First-principles data

formula, space group, functional, result
Ra3AsI3, "Cc, no. 9", r2SCAN+rVV10, total magnetic moment per atom 0.0 μB/atom
Na2Zn4O5, C2/m, r2SCAN meta-GGA, G-modulus 39.2 GPa; modulus of elasticity 104 GPa
rubidium lutetium bromide (Rb3LuBr6), "R-3c, no. 167", r2SCAN meta-GGA, electronic contribution to the dielectric constant from r2SCAN 2.73
Cs2MgSi4, F-43m, HSE06 hybrid DFT, theoretical energy band gap 2.2 eV